Calculated properties

At the SevenNet-l3i5 (machine-learned potential) level, tetragonal ScHfTi2Sb2 (I4mm) shows a Voigt–Reuss–Hill shear modulus of 38.62 GPa, a modulus of elasticity (Hill average) of 102.7 GPa, a stiffness matrix element C11 of 140.1 GPa, a stiffness matrix element C12 of 94.59 GPa, a stiffness matrix element C13 of 71.45 GPa and a stiffness matrix element C33 of 148.0 GPa.
According to MACE-MPA-0 (machine-learned potential), hexagonal Ca2Pb3As3O12Br (P6_3/m) has a Voigt–Reuss–Hill shear modulus of 26.30 GPa, a modulus of elasticity (Hill average) of 68.55 GPa, a stiffness matrix element C11 of 89.02 GPa, a stiffness matrix element C12 of 32.24 GPa, a stiffness matrix element C13 of 43.97 GPa and a stiffness matrix element C33 of 111.7 GPa.